As on Ga's site near the interface of Al2O3 on As-terminated In0.5Ga0.5As(001), 2.2 Å into the In0.5Ga0.5As from interface 2, the lower As-terminated (001) face of In0.5Ga0.5As against Al2O3, at a site bonded to 4 As; r²SCAN (remark: one site in one model; includes a wider rearrangement of the stack; the same calculation in HSE06 missed its lab check); effective correlation energy U (negative for negative-U behavior), charge state +1: 0.12 eV
TaCl5 on amorphous InGaZnO4 with 6.9 OH/nm², non-dissociative adsorption, θ = 0.86 nm⁻²; HSE06-D3//r2SCAN+rVV10 (remark: not checked against measurements; one small patch, and a learned potential made the glass; the surface is metastable, as it has a lower form; at best metastable, as a reacted form is lower in r2SCAN+rVV10; a bond of the surface opens); adsorption energy (negative if bound): -2.98 eV
a-Si3N4 with 4.3 NH2/nm² and 4.3 NH/nm², reaction N-H* + Ru(EtCp)2 → N-Ru(EtCp)* + EtCpH (Ru(EtCp)2 = bis(ethylcyclopentadienyl)ruthenium) at a full inhibitor layer of trichloro(propyl)silane (bound by Si(nPr)Cl3 + H* → SiC3H7Cl2* + HCl; 2.6 per nm²), supercell area 1.16 nm², p_gas = 10 Pa; transition-state theory on optB88-vdW//r2SCAN+rVV10 (remark: not checked against measurements; a higher saddle may lie on the way; its edge-sharing tetrahedra may be unusually reactive; one patch of a glass that a learned potential made; the slab has a lower form; with estimated vibrations); lg(r_net / s⁻¹) per site, competing pathways excluded, T = 150 °C: -35.2; lg(r_net / s⁻¹) per site, competing pathways excluded, T = 250 °C: -28.7; lg(r_net / s⁻¹) per site, competing pathways excluded, T = 350 °C: -24.3
hexagonal gallium(III) nitride, nitrogen self-interstitial (N(i)), lowest-energy configuration for each charge state; DD-r2SCAN (remark: not checked against measurements); (0/−1) thermodynamic transition level above the valence band edge: 2.87 eV; dε(0/-1)/dP, referenced to the VBM: 3 meV/GPa; pressure coefficient of E_C − ε(0/-1): 35 meV/GPa
Zr-doped Mo(110) (one substitutional Zr in the topmost layer); BEEF-vdW on rescaled rev-vdW-DF2 geometries (remark: the same calculation in rev-vdW-DF2 missed its lab check on pure metals); ΔE_sub (Zr from Zr(s), Mo to Mo(s)): -1.06 eV; segregation energy relative to the equivalent site 4.4 Å below the surface (negative if this site is favored): -0.83 eV
gas-phase dissociation NiCl2(py) → NiCl(py) + Cl, py: pyridine; r2SCAN-D4//ωB97X-D3(BJ) (remark: not checked against measurements); bond strength (BDE, 0 K): 3.54 eV
Al2O3 (amorphous), one H2 molecule, TS geometry, diffusion bottleneck of a single cell, ring with 6 Al and 6 O, center 1.62 Å from the nearest atom of the guest-free host, shortest contact d(H–Al) = 1.91 Å; r2SCAN+rVV10 (remark: a learned potential made the glass); total Bader charge of the molecule: -0.06 e; molecular bond length d: 0.737 angstrom; largest single-atom displacement of the glass network: 0.52 angstrom; strain energy of the glass network: 0.84 eV
Rh(C2H5)(PF3)2(a) → Rh(C2H4)(PF3)2(a) + H(a) on the Rh(111) facet; rev-vdW-DF2 (remark: this method missed its lab check); E_a from the adsorbed reactant: 0.59 eV